Zr3NbSi4C8 (Pm, No. 6), neutral Zr antisite on the Si site (Zr_Si) (site 4 of 4), 32-atom supercell by rev-vdW-DF2 (remark: doubtful: the average over energy may be far from the value at the Fermi level itself, and can even change the other way) -> DOS within ~0.4 eV of E_F 0.231 states/eV per atom
Ta3Pd7Au2 (I4/mmm, No. 139), Ta-site W (W_Ta) (next to 12 Pd), 1 out of 6 by rev-vdW-DF2 -> DOS within ~0.4 eV of E_F 0.536 states/eV per atom
L12 NbCo3 (Pm-3m) by MS1 -> DOS within ~0.4 eV of E_F 0.642 states/eV per atom
ordered W0.875Mo0.125N (P2, No. 3), neutral W-site vacancy (V_W) (site 3 of 4), 32-atom supercell by r2SCAN+SOC -> DOS within ~0.4 eV of E_F 0.429 states/eV per atom
NbWSi3C5 (P3m1, No. 156), neutral Nb-site vacancy (V_Nb), 40-atom supercell by GGA-PBEsol -> DOS within ~0.4 eV of E_F 0.252 states/eV per atom
TaNb4VC3 (P3m1, No. 156), C-site B (B_C) (next to 3 Nb and 3 V), 1 out of 12 by r2SCAN+SOC -> DOS within ~0.4 eV of E_F 0.444 states/eV per atom
CaNbIr2Al (F222, No. 22) by GGA-PBEsol -> DOS within ~0.4 eV of E_F 0.717 states/eV per atom
HfNb2Al4 (I4/mmm, No. 139) by BEEF-vdW -> DOS within ~0.4 eV of E_F 0.436 states/eV per atom
CaRu2BGe2 (P4/mmm, No. 123), neutral Ca antisite on the Ru site (Ca_Ru), 24-atom supercell by rMGGAC -> DOS within ~0.4 eV of E_F 0.285 states/eV per atom
Ni4Cu3Al7 (Amm2, No. 38), Al-site Ge (Ge_Al) (site 2 of 7), doped with 7.14% germanium by HSE -> DOS within ~0.4 eV of E_F 0.202 states/eV per atom
AuAg6In2 (C2/m) by LDA -> DOS within ~0.4 eV of E_F 0.282 states/eV per atom
Ca2Zn3Ga4Al (P-4m2, No. 115) by HSE -> DOS within ~0.4 eV of E_F 0.249 states/eV per atom
Hf2TiTaN (P4/mmm), neutral Hf vacancy, 40-atom cell by HISS -> DOS within ~0.4 eV of E_F 0.502 states/eV per atom
Zr4CuC2N (R-3m, No. 166), neutral Cu antisite on the N site (Cu_N), 32-atom supercell by r2SCAN+D3(BJ)-ATM -> DOS within ~0.4 eV of E_F 0.404 states/eV per atom
Au2Cu (I4/mmm, No. 139), Au-site Cd (Cd_Au), 1 out of 18 by GGA-PBEsol (remark: doubtful: the cells may differ in a second way, such as a distortion that only some of them made, so their differences needn't come from the stated change) -> DOS within ~0.4 eV of E_F 0.278 states/eV per atom
Hf5TiN5 (C2/m, No. 12), neutral N-site vacancy (V_N) (site 3 of 3), 33-atom supercell by GGA-PBEsol -> DOS within ~0.4 eV of E_F 0.419 states/eV per atom
TaSnS3Se (P3m1), N substituting for S (site 2 of 3), 1 in 12 by HISS -> DOS within ~0.4 eV of E_F 0.224 states/eV per atom
Sc3CoAl5 (Amm2, No. 38), Co-site Ir (Ir_Co), 1 out of 4 by optPBE-vdW -> DOS within ~0.4 eV of E_F 0.543 states/eV per atom
CuNi5Se8 (F-43m), Sn substituting for Ni (4-fold site), 20% Sn by GGA-PBEsol -> DOS within ~0.4 eV of E_F 0.574 states/eV per atom
SrPbSi (Pnma, No. 62) by HSE -> DOS within ~0.4 eV of E_F 0.388 states/eV per atom
Ba2Pd3AgSb4 (P-4m2, No. 115), neutral interstitial B atom (B_i), 30-atom supercell by GGA-PBEsol -> DOS within ~0.4 eV of E_F 0.363 states/eV per atom
Sr2Ag3GaAl4 (P-4m2, No. 115), neutral Ag-site vacancy (V_Ag) (4-fold site), 30-atom supercell by HISS -> DOS within ~0.4 eV of E_F 0.370 states/eV per atom
titanium disilicide (TiSi2) (P3_212, No. 153), Ti-site Al (Al_Ti), 1 out of 9 by GGA-PBEsol (remark: doubtful: the average over energy may be far from the value at the Fermi level itself, and can even change the other way) -> DOS within ~0.4 eV of E_F 0.402 states/eV per atom
ScHfRhZn (P4mm, No. 99) by r2SCAN+SOC -> DOS within ~0.4 eV of E_F 0.631 states/eV per atom